Computed values

rhombohedral Li3Ti5N8 (space group R-3m)
functional: r2SCAN
density: 4.14 g/cm³
energy above competing phases: 113 meV/atom
cohesive energy: 5.58 eV/atom
states at Fermi level: 0.21 per eV per atom

KNaSnSi3As6 (space group C2/c), temperature: 300
functional: Boltzmann equation in PET-MAD, on a structure that the potential relaxed and DFT didn't
share of the lattice thermal conductivity that is tunnelling between modes at 300 K by the Boltzmann equation in a learned potential: 29.17 %
share of the heat-carrying phonons' scattering that is by four-phonon collisions at 300 K by the Boltzmann equation in a learned potential: 13.9 %
free path beyond which half of the heat is carried at 300 K by the Boltzmann equation in a learned potential: 8.4 nm
lattice thermal conductivity along a at 300 K by the Boltzmann equation in a learned potential: 0.99 W/(m K)
lattice thermal conductivity along b at 300 K by the Boltzmann equation in a learned potential: 0.94 W/(m K)
lattice thermal conductivity along c at 300 K by the Boltzmann equation in a learned potential: 0.39 W/(m K)